Calculated properties

When tetragonal ordered W0.6Mo0.4 (I4/mmm) is calculated with r²SCAN, the ρ0λ along c is 8.099 10⁻¹⁶ Ω m².